Calculated properties

BiTh2TaO8 (space group I-42m)
functional: r2SCAN
average volume per atom: 14.3 A^3/atom

orthorhombic SnTe2 (tin ditelluride) (space group #58)
functional: r2SCAN+rVV10
average volume per atom: 34.8 A^3/atom

cubic Al6 O12 Sr4 Te1 (space group #217)
functional: r2SCAN
average volume per atom: 18.0 A^3/atom

cubic SrCa3O4 (strontium calcium oxide) (space group #221)
functional: HSEsol
average volume per atom: 14.3 A^3/atom